(CH3)2NNH2* → N(CH3)2* + NH2* on C6H6-precovered Mo(110) (1.7 C6H6/nm²), 1.75 nm² surface supercell / optB88-vdW//rev-vdW-DF2 (remark: the same calculation in rev-vdW-DF2 missed its lab check on clean surfaces' barriers; any barrier to entering the layer is left out) / ETS relative to the gas-phase reactant -1.23 eV
the reaction CH3CH2I* → CH3CHI* + H* on Ir(111) precovered with 1.9 (Cp) per nm², 1.61 nm² cell / RPBE//rev-vdW-DF2 (remark: the layer has a lower arrangement that the search missed; any barrier to entering the layer is left out; further bonds break past the saddle) / ETS relative to the gas-phase reactant 1.51 eV